one palladium atom replacing a host atom in the outermost atomic plane of the stepped (211) face of rhodium; rev-vdW-DF2; height of Pd above the clean surface's top atoms 0.11 Å; displacement of Pd from the lattice site 0.12 Å; distance from Pd to the nearest Rh 2.70 Å; Bader charge of Pd -0.12 e; largest displacement of a host atom 0.04 Å
NiSi2(111) slab with one Pd atom substituted at the Ni site 0.7 Å below its Si-terminated surface; rev-vdW-DF2; height of Pd above the clean surface's top atoms -0.53 Å; displacement of Pd from the lattice site 0.19 Å; distance from Pd to the nearest Si 2.43 Å; Bader charge of Pd -1.15 e; largest displacement of a host atom 0.16 Å
Pd in place of one Ru atom in the top plane of the stepped Ru(10-15) surface; rev-vdW-DF2; height of Pd above the clean surface's top atoms 0.16 Å; displacement of Pd from the lattice site 0.16 Å; distance from Pd to the nearest Ru 2.66 Å; Bader charge of Pd -0.27 e; largest displacement of a host atom 0.07 Å